Calculations on Zn3Se2Te in P-3m1 with MS2 yield a calculated bandgap energy of 0.00 eV.